Simulation summary

r2SCAN+U+rVV10 run on Fe(CF₃SO₃)₂·6H₂O (P1̄) finished: onset of opposite-spin states below the top of the valence band = 1.42 eV, spin splitting between the conduction band edges = 0.23 eV
r2SCAN+U run on KVH₂P₂O₆ (Cmc2₁) finished: onset of opposite-spin states below the top of the valence band = 1.64 eV, spin splitting between the conduction band edges = 1.27 eV
r2SCAN+U run on Fe₄MnSr₅O₁₀ (Fmmm) finished: onset of opposite-spin states below the top of the valence band = 0.07 eV, spin splitting between the conduction band edges = 0.04 eV
r2SCAN meta-GGA run on Ba2Ru3O9(OH) (P212121) finished: onset of opposite-spin states below the top of the valence band = 0.14 eV, spin splitting between the conduction band edges = 0.21 eV
r2SCAN+U run on CrSiF₆ (P1̄) finished: onset of opposite-spin states below the top of the valence band = 4.38 eV, spin splitting between the conduction band edges = 2.13 eV
r2SCAN+U run on VIn₂MgO₆ (P1) finished: onset of opposite-spin states below the top of the valence band = 1.36 eV, spin splitting between the conduction band edges = 0.75 eV
r2SCAN meta-GGA run on Ce₃Si₂S₈Br (C2/c) finished: onset of opposite-spin states below the top of the valence band = 0.03 eV, spin splitting between the conduction band edges = 0.03 eV
r2SCAN+U run on Np₂NaCl₈ (C2/m) finished: onset of opposite-spin states below the top of the valence band = 1.58 eV, spin splitting between the conduction band edges = 2.41 eV
r2SCAN+U run on WZrO₄ (I4₁/amd) finished: onset of opposite-spin states below the top of the valence band = 1.16 eV, spin splitting between the conduction band edges = 0.10 eV
r2SCAN+U run on Cs₂Pu₃O₁₄Se₂ (P1̄) finished: onset of opposite-spin states below the top of the valence band = 0.27 eV, spin splitting between the conduction band edges = 0.46 eV
r2SCAN+U run on MoRb₂CsF₆ (P2₁/c) finished: onset of opposite-spin states below the top of the valence band = 3.07 eV, spin splitting between the conduction band edges = 0.15 eV